crystal	symmetry	case	method	E_vac − E_CBM [eV]
(100)-oriented CsTiSeS2 surface	P-1	10.8 Å film	DFT-HSE06	3.5
(110)-oriented Hg2As3Br surface	C2/c	12.1 Å film	TASK	4.2
(010)-oriented In3Ga2As4Sb surface	Cm	8.5 Å film	PBEsol+D3	4.0
(010)-oriented Cd2HgSeTe2 surface	Cm	4.5 Å film	DFT-r2SCAN	3.6